DFT results

## non-crystalline In-Zn oxide of metal composition In:Zn = 1:2, O atom (bonded to 2 In and 2 Zn; 2.81 Å from the defect) at an O vacancy with one H 3.9 Å away (charge -1; as H on metal; the missing O was bonded to 1 In and 3 Zn; the metals nearest to the vacant site are In at 1.7 Å, Zn at 1.8 Å, In at 2.4 Å, In at 2.5 Å and Zn at 3.2 Å)
HSE06 on r2SCAN geometries results
remark: such values missed their lab check; a learned potential made the glass; it may ionize in a larger cell; metals trap two of the electrons, and in HSE06 such forms are almost never as stable as charge +1; includes a lasting rearrangement of the glass
NQCC C_Q for ¹⁷O: 3.55 MHz

## low-density amorphous structure of InGaZnO4 at 5.53 grams per cubic centimetre, O atom (bonded to 1 In, 1 Ga and 1 Zn; 3.42 Å from the defect) at interstitial H (charge +1; as a hydroxyl; nearest metals Zn at 2.4 Å, Ga at 2.7 Å, Zn at 2.8 Å, Ga at 2.8 Å and Zn at 2.9 Å)
LAK on r2SCAN geometries results
remark: such values missed their lab check; a learned potential made the glass; the sign means little, as η is near 1
NQCC C_Q for ¹⁷O: 4.44 MHz

## amorphous indium gallium zinc oxide with an atomic ratio of In:Ga:Zn = 3:1:2, O atom (bonded to 1 Ga and 2 Zn; 3.00 Å from the defect) at an O vacancy with one H 4.0 Å away (charge -1; as H on metal; the missing O was bonded to 2 In and 2 Zn; the metals nearest to the vacant site are In at 1.3 Å, In at 1.7 Å, In at 2.8 Å, Zn at 3.8 Å and Ga at 3.8 Å)
HSE06 on r2SCAN geometries results
remark: such values missed their lab check; a learned potential made the glass; metals trap two of the electrons, and in HSE06 such forms are almost never as stable as charge +1; the sign means little, as η is near 1
NQCC C_Q for ¹⁷O: 4.82 MHz

## amorphous In-Ga oxide (In:Ga = 2:1), O atom (neighbours In at 2.03 Å (which has 4 O), In at 2.04 Å (4 O), In at 2.12 Å (6 O); 1.82 Å from the defect) at an O vacancy (charge +2; the missing O was bonded to 3 In and 1 Ga; nearest metals In at 2.3 Å, Ga at 2.4 Å, In at 2.5 Å, In at 3.2 Å and Ga at 3.5 Å)
r2SCAN results
remark: such values missed their lab check; a learned potential made the glass
NQCC C_Q for ¹⁷O: 5.32 MHz
EFG asymmetry parameter η: 0.29

## amorphous In-Ga-Zn oxide (In:Ga:Zn = 3:1:1), O atom (bonded to 1 In and 3 Ga; 3.47 Å from the defect) at interstitial H (charge +1; as a hydroxyl; nearest metals Ga at 2.4 Å, In at 2.6 Å, In at 2.7 Å, Zn at 2.8 Å and In at 3.0 Å)
HSE06 on r2SCAN geometries results
remark: such values missed their lab check; a learned potential made the glass
NQCC C_Q for ¹⁷O: -2.93 MHz

## amorphous In-Ga oxide (In:Ga = 1:5), O atom (bonded to 3 Ga; 2.77 Å from the defect) at interstitial H (charge -1; as H on metal; nearest metals Ga at 1.6 Å, In at 2.3 Å, Ga at 3.0 Å, In at 3.1 Å and Ga at 3.2 Å)
LAK on r2SCAN geometries results
remark: such values missed their lab check; a learned potential made the glass; usually not the lowest form at this charge
NQCC C_Q for ¹⁷O: 3.38 MHz

## amorphous indium gallium zinc oxide with an atomic ratio of In:Ga:Zn = 1:4:1, O atom (bonded to 1 In, 1 Ga and 1 Zn; 2.76 Å from the defect) at interstitial H (charge +1; as a hydroxyl; nearest metals Ga at 2.4 Å, Ga at 2.4 Å, Ga at 2.8 Å, Zn at 3.0 Å and Ga at 3.1 Å)
LAK on r2SCAN geometries results
remark: such values missed their lab check; a learned potential made the glass
NQCC C_Q for ¹⁷O: 3.97 MHz

## amorphous In-Ga-Zn oxide (In:Ga:Zn = 3:2:1), O atom (bonded to 1 In, 1 Ga and 1 Zn; 3.69 Å from the defect) at an O vacancy holding two H (charge 0; as two H on metals; the missing O was bonded to 1 In, 1 Ga and 1 Zn; nearest metals Ga at 1.8 Å, Zn at 1.9 Å, In at 2.2 Å, Ga at 3.2 Å and Ga at 3.5 Å)
LAK on r2SCAN geometries results
remark: such values missed their lab check; a learned potential made the glass
NQCC C_Q for ¹⁷O: 4.49 MHz

## non-crystalline Ga-Zn oxide of metal composition Ga:Zn = 5:1, O atom (bonded to 3 Ga; 2.85 Å from the defect) at an O vacancy (charge 0; the missing O was bonded to 3 Ga; nearest metals Ga at 1.4 Å, Ga at 1.6 Å, Ga at 2.0 Å, Ga at 2.8 Å and Zn at 3.1 Å)
LAK on r2SCAN geometries results
remark: such values missed their lab check; a learned potential made the glass
NQCC C_Q for ¹⁷O: 3.46 MHz

## non-crystalline In-Zn oxide of metal composition In:Zn = 2:1, O atom (bonded to 3 In and 1 Zn; 3.89 Å from the defect) at an O vacancy holding one H (charge +1; as H on metal; the missing O was bonded to 4 In; nearest metals In at 1.9 Å, In at 2.1 Å, In at 2.4 Å, In at 2.6 Å and In at 3.3 Å)
LAK on r2SCAN geometries results
remark: such values missed their lab check; a learned potential made the glass
NQCC C_Q for ¹⁷O: 3.15 MHz

## amorphous indium gallium zinc oxide with an atomic ratio of In:Ga:Zn = 2:3:1, O atom (of a hydroxyl; neighbours Ga at 1.83 Å (which has 4 O), In at 2.15 Å (6 O); H at 1.043 Å; 1.04 Å from the defect) at interstitial H (charge -1; as a hydroxyl; nearest metals Ga at 2.4 Å, Ga at 2.5 Å, In at 2.6 Å, Ga at 2.8 Å and In at 3.2 Å)
HSE06 on r2SCAN geometries results
remark: such values missed their lab check; a learned potential made the glass; the structure isn't a minimum in HSE06; metals trap two of the electrons, and in HSE06 such forms are almost never as stable as charge +1
NQCC C_Q for ¹⁷O: 6.65 MHz
EFG asymmetry parameter η: 0.25

## amorphous In-Ga oxide (In:Ga = 3:1), O atom (bonded to 2 In and 1 Ga; 2.86 Å from the defect) at an O vacancy (charge +2; the missing O was bonded to 2 In and 1 Ga; nearest metals Ga at 2.3 Å, In at 2.5 Å, In at 2.5 Å, Ga at 2.6 Å and In at 2.9 Å)
HSE06 on r2SCAN geometries results
remark: such values missed their lab check; a learned potential made the glass
NQCC C_Q for ¹⁷O: 4.92 MHz

## amorphous indium gallium zinc oxide with an atomic ratio of In:Ga:Zn = 5:1:6, O atom (bonded to 1 In and 2 Zn; to 2 In and 2 Zn without the defect; 3.75 Å from the defect) at interstitial H (charge -1; as a hydroxyl; nearest metals Zn at 2.4 Å, Zn at 2.4 Å, In at 2.6 Å, In at 2.7 Å and Ga at 3.1 Å)
LAK on r2SCAN geometries results
remark: such values missed their lab check; a learned potential made the glass; it may ionize in a larger cell; metals trap two of the electrons, and in HSE06 such forms are almost never as stable as charge +1
NQCC C_Q for ¹⁷O: 4.13 MHz

## non-crystalline Ga-Zn oxide of metal composition Ga:Zn = 2:1, O atom (bonded to 3 Ga; 2.83 Å from the defect) at an O vacancy holding two H (charge +2; as one H on metal and a hydroxyl; the missing O was bonded to 2 Ga and 1 Zn; nearest metals Ga at 1.7 Å, Zn at 2.0 Å, Ga at 2.5 Å, Zn at 2.9 Å and Ga at 3.1 Å)
LAK on r2SCAN geometries results
remark: such values missed their lab check; a learned potential made the glass; includes a lasting rearrangement of the glass
NQCC C_Q for ¹⁷O: 4.83 MHz

## non-crystalline In-Zn oxide of metal composition In:Zn = 5:1, O atom (bonded to 4 In at 2.08 to 2.30 Å), quenched structure 5, no defects
LAK on r2SCAN geometries results
remark: such values missed their lab check; a learned potential made the glass
NQCC C_Q for ¹⁷O: 1.47 MHz

## non-crystalline Ga-Zn oxide of metal composition Ga:Zn = 1:1, O atom (bonded to 2 Ga and 2 Zn; 3.78 Å from the defect) at interstitial H (charge +1; as a hydroxyl; nearest metals Zn at 2.5 Å, Ga at 2.5 Å, Ga at 2.5 Å, Ga at 2.6 Å and Zn at 2.8 Å)
LAK on r2SCAN geometries results
remark: such values missed their lab check; a learned potential made the glass; includes a lasting rearrangement of the glass
NQCC C_Q for ¹⁷O: 2.23 MHz

## amorphous In-Ga-Zn oxide (In:Ga:Zn = 1:3:2), O atom (bonded to 2 Ga and 1 Zn; 2.63 Å from the defect) at an O vacancy with one H 2.1 Å away (charge -1; as H on metal; the missing O was bonded to 1 In, 1 Ga and 1 Zn; the metals nearest to the vacant site are Zn at 1.5 Å, Ga at 1.6 Å, In at 2.4 Å, Ga at 3.1 Å and Zn at 3.3 Å)
LAK on r2SCAN geometries results
remark: such values missed their lab check; a learned potential made the glass; the structure isn't a minimum in HSE06; metals trap two of the electrons, and in HSE06 such forms are almost never as stable as charge +1
NQCC C_Q for ¹⁷O: 3.98 MHz

## non-crystalline In-Ga oxide of metal composition In:Ga = 1:1, O atom (bonded to 2 In and 1 Ga; 3.22 Å from the defect) at an O vacancy (charge 0; the missing O was bonded to 2 In and 1 Ga; nearest metals Ga at 1.6 Å, In at 2.0 Å, In at 2.3 Å, In at 3.6 Å and In at 3.7 Å)
LAK on r2SCAN geometries results
remark: such values missed their lab check; a learned potential made the glass
NQCC C_Q for ¹⁷O: 3.64 MHz

## amorphous In-Ga-Zn oxide (In:Ga:Zn = 2:1:2), O atom (bonded to 2 In and 1 Ga; 3.74 Å from the defect) at an O vacancy (charge +2; the missing O was bonded to 3 In and 1 Zn; nearest metals Zn at 2.0 Å, In at 2.2 Å, In at 2.6 Å, Zn at 2.8 Å and In at 3.2 Å)
r2SCAN results
remark: such values missed their lab check; a learned potential made the glass
NQCC C_Q for ¹⁷O: 4.17 MHz
EFG asymmetry parameter η: 0.43

## amorphous In-Zn oxide (In:Zn = 1:3), O atom (bonded to 4 Zn; 2.84 Å from the defect) at an O vacancy with one H 2.2 Å away (charge -1; as H on metal; the missing O was bonded to 1 In and 3 Zn; the metals nearest to the vacant site are Zn at 1.6 Å, In at 1.9 Å, Zn at 2.1 Å, Zn at 2.2 Å and Zn at 3.2 Å)
r2SCAN results
remark: such values missed their lab check; a learned potential made the glass; the structure isn't a minimum in HSE06; it may ionize in a larger cell; metals trap two of the electrons, and in HSE06 such forms are almost never as stable as charge +1
NQCC C_Q for ¹⁷O: -2.20 MHz
EFG asymmetry parameter η: 0.38

## amorphous form of Ga2O3, O atom (bonded to 3 Ga at 1.80 to 2.03 Å), quenched structure 8, no defects
r2SCAN with semicore states results
remark: such values missed their lab check; a learned potential made the glass
NQCC C_Q for ¹⁷O: 5.00 MHz

## non-crystalline In-Ga oxide of metal composition In:Ga = 1:2, O atom (bonded to 2 In and 1 Ga; 3.82 Å from the defect) at an O vacancy holding two H (charge 0; as two H on metals; the missing O was bonded to 2 Ga; nearest metals Ga at 1.7 Å, Ga at 1.9 Å, Ga at 2.6 Å, In at 3.4 Å and In at 3.5 Å)
HSE06 on r2SCAN geometries results
remark: such values missed their lab check; a learned potential made the glass; includes a lasting rearrangement of the glass
NQCC C_Q for ¹⁷O: 5.48 MHz

## non-crystalline In-Zn oxide of metal composition In:Zn = 1:5, O atom (bonded to 4 Zn; 3.29 Å from the defect) at an O vacancy (charge +2; the missing O was bonded to 1 In and 2 Zn; nearest metals In at 2.1 Å, Zn at 2.3 Å, Zn at 2.4 Å, Zn at 3.1 Å and Zn at 3.1 Å)
LAK on r2SCAN geometries results
remark: such values missed their lab check; a learned potential made the glass
NQCC C_Q for ¹⁷O: 3.99 MHz

## amorphous indium gallium zinc oxide with an atomic ratio of In:Ga:Zn = 1:1:2, O atom (bonded to 1 In, 1 Ga and 1 Zn; 3.48 Å from the defect) at interstitial H (charge +1; as a hydroxyl; nearest metals Zn at 2.3 Å, Zn at 2.4 Å, Ga at 2.8 Å, Zn at 3.1 Å and Ga at 3.2 Å)
r2SCAN results
remark: such values missed their lab check; a learned potential made the glass
NQCC C_Q for ¹⁷O: 4.93 MHz
EFG asymmetry parameter η: 0.49